r²SCAN+D3(BJ) predicts that the (10-11) surface of Zr3O2 [R-3c] (13.8 Å film) has a work function φ of 2.92 eV. r2SCAN predicts that Au substituting for Pd in TaPd [P4/nmm] (1 in 16) has a lattice parameter along the a axis of 3.295 Å, a lattice constant c of 6.068 Å, an average nearest-neighbor distance at the 14-coordinate dopant site of 2.966 Å and a volume change per atom of 0.419 %. WC gives a neutral Zn vacancy (next to 4 S) in Mg2Zn3S4Se [Cm] (30-atom cell) (remark: doubtful: the moment doesn't fit the electron count, so bands are partly filled on this k-mesh) a total spin magnetic moment of the cell of 1.631 Bohr magnetons and a maximum local spin moment of 0.356 Bohr magnetons. PBEsol gives tetragonal FeCo2Pt3Ni2 [P4mm] a bulk modulus K of 243 GPa. r2SCAN predicts that substitutional Zr on the Ca site (Zr_Ca) in cubic CaCu4In [F-43m] (1 in 4) has a substitution energy of -0.32 eV. PBEsol predicts that monoclinic CsNa2TaSe3S [Cm] has an ε(0) of 8.2. PBEsol predicts that a neutral K vacancy defect (Vac_K) (5-fold site) in monoclinic K4ThO4 [C2/m] (27-atom cell) has a calculated max. energy gap near E_F of 1.638 eV and a calculated electronic gap between occupied and empty levels of 0.038 eV. HISS gives the tetragonal VW8(100) surface [I4/mmm] (14.1 Å film) a work function φ of 4.11 eV.